At the GGA-PBEsol level, the W-Fe compound WFe (Cmmm) (-3.6% biaxial (001) strain at constant perpendicular cell length) shows a total magnetic moment per atom of 0.00 μ_B/atom.